At the transition-state theory on rev-vdW-DF2//r2SCAN+rVV10 (no better than guessing on published processes) level, the initial uptake of (2,4-dimethylpentadienyl)(ethylcyclopentadienyl)ruthenium after the inhibitor (dimethylamino)trimethylsilane (100 Pa; a layer with a one-molecule gap in each cell wherever it stays) on bare TiN(100) surface versus an amorphous SiO2 surface with 4.1 OH per nm² (p_precursor = 10 Pa) (remark: this method missed its lab check on sticking probabilities; first steps on ideal surfaces, not a film's selectivity; one patch of a glass that a learned potential made; the limits are for a further step that takes 1 s or no time; the slab has a lower form; this approach missed its lab check on selectivity; uptake on SiO2 is rough; uptake on TiN(100) may be too high) shows a lower limit of the base-10 logarithm of the rate of uptake on TiN(100) relative to that on SiO2 at 150 °C of 10.3, a lower limit of the base-10 logarithm of the rate of uptake on TiN(100) relative to that on SiO2 at 250 °C of 6.9, an upper bound on log10(r_TiN(100)/r_SiO2) at 150 °C of 13.5 and an upper bound on log10(r_TiN(100)/r_SiO2) at 250 °C of 11.0.